Task: estimate the HSE06 + SOC result for electrons in the conduction band of anti-Ruddlesden-Popper Na4OI2.
Answer: Seebeck coefficient at 600 K (doping 1e+18 per cm³) -424 μV/K, Seebeck coefficient at 600 K (doping 1e+19 per cm³) -232 μV/K and Seebeck coefficient at 600 K (doping 1e+20 per cm³) -80 μV/K

Task: estimate the r²SCAN + SOC result for holes in silver hexafluorotitanate (P42/mnm) (remark: The holes are so heavy that they may hop rather than move in bands, which the calculation assumes).
Answer: Seebeck coefficient at 600 K (doping 1e+18 per cm³) 864 μV/K, Seebeck coefficient at 600 K (doping 1e+19 per cm³) 665 μV/K, Seebeck coefficient at 600 K (doping 1e+20 per cm³) 467 μV/K and Seebeck coefficient at 600 K (doping 1e+21 per cm³) 269 μV/K

Task: estimate the HSE06 + SOC result for electrons in the conduction band of Y2Pt2O7 (Fd-3m).
Answer: Seebeck coefficient at 600 K (doping 1e+18 per cm³) -644 μV/K, Seebeck coefficient at 600 K (doping 1e+19 per cm³) -446 μV/K, Seebeck coefficient at 600 K (doping 1e+20 per cm³) -252 μV/K and Seebeck coefficient at 600 K (doping 1e+21 per cm³) -91 μV/K

Q: What does r²SCAN + SOC give for electrons in Rb2Be2Si2O7 (Pnn2)?
A: The Seebeck coefficient at 600 K (doping 1e+18 per cm³) is -494 μV/K, the Seebeck coefficient at 600 K (doping 1e+19 per cm³) is -298 μV/K and the Seebeck coefficient at 600 K (doping 1e+20 per cm³) is -124 μV/K.

Q: What does HSE06 + SOC give for holes in BaMgSi (Pnma)?
A: The Seebeck coefficient at 600 K (doping 1e+18 per cm³) is 168 μV/K, the Seebeck coefficient at 600 K (doping 1e+19 per cm³) is 383 μV/K, the Seebeck coefficient at 600 K (doping 1e+20 per cm³) is 228 μV/K and the Seebeck coefficient at 600 K (doping 1e+21 per cm³) is 69 μV/K.

Q: What does HSE06 + SOC give for holes in potassium nitrate phase IV (remark: The holes are so heavy that they may hop rather than move in bands, which the calculation assumes)?
A: The Seebeck coefficient at 600 K (doping 1e+18 per cm³) is 847 μV/K, the Seebeck coefficient at 600 K (doping 1e+19 per cm³) is 649 μV/K, the Seebeck coefficient at 600 K (doping 1e+20 per cm³) is 450 μV/K and the Seebeck coefficient at 600 K (doping 1e+21 per cm³) is 251 μV/K.

Q: What does r²SCAN + SOC give for electrons in Zn3Se2S (Cc)?
A: The Seebeck coefficient at 600 K (doping 1e+18 per cm³) is -342 μV/K, the Seebeck coefficient at 600 K (doping 1e+19 per cm³) is -160 μV/K and the Seebeck coefficient at 600 K (doping 1e+20 per cm³) is -49 μV/K.

Q: What does HSE06 + SOC give for holes in barium trisulfide (P-421m)?
A: The Seebeck coefficient at 600 K (doping 1e+18 per cm³) is 715 μV/K, the Seebeck coefficient at 600 K (doping 1e+19 per cm³) is 517 μV/K, the Seebeck coefficient at 600 K (doping 1e+20 per cm³) is 324 μV/K and the Seebeck coefficient at 600 K (doping 1e+21 per cm³) is 158 μV/K.

Q: What does r²SCAN + SOC give for electrons in the conduction band of La3Cu3Sb4 (I-43d) (remark: The undoped crystal's own electrons and holes change the coefficient by 10 μV/K or more up to 10¹⁹ per cm³ at 600 K and up to 10¹⁹ at 900 K, and the second set's often at heavier doping and lower temperature too. Those values hang on the gap, and on giving electrons and holes the same relaxation time. r2SCAN usually makes a gap too narrow. HSE06 gives these bands a gap of 0.40 eV)?
A: The Seebeck coefficient at 600 K (doping 1e+18 per cm³) is -186 μV/K, the Seebeck coefficient at 600 K (doping 1e+19 per cm³) is -258 μV/K, the Seebeck coefficient at 600 K (doping 1e+20 per cm³) is -121 μV/K and the Seebeck coefficient at 600 K (doping 1e+21 per cm³) is -55 μV/K.

Q: What does HSE06 + SOC give for electrons in the conduction band of SrLa2S2F4 (I4/mmm)?
A: The Seebeck coefficient at 600 K (doping 1e+18 per cm³) is -527 μV/K, the Seebeck coefficient at 600 K (doping 1e+19 per cm³) is -331 μV/K and the Seebeck coefficient at 600 K (doping 1e+20 per cm³) is -146 μV/K.

Q: What does HSE06 + SOC give for holes in Sr2MgSbAs (Cmc21)?
A: The Seebeck coefficient at 600 K (doping 1e+18 per cm³) is 571 μV/K, the Seebeck coefficient at 600 K (doping 1e+19 per cm³) is 375 μV/K, the Seebeck coefficient at 600 K (doping 1e+20 per cm³) is 194 μV/K and the Seebeck coefficient at 600 K (doping 1e+21 per cm³) is 61 μV/K.

Task: estimate the HSE06 + SOC result for electrons in the conduction band of tungsten diselenide (P-6m2).
Answer: Seebeck coefficient at 600 K (doping 1e+18 per cm³) -628 μV/K, Seebeck coefficient at 600 K (doping 1e+19 per cm³) -431 μV/K, Seebeck coefficient at 600 K (doping 1e+20 per cm³) -248 μV/K and Seebeck coefficient at 600 K (doping 1e+21 per cm³) -122 μV/K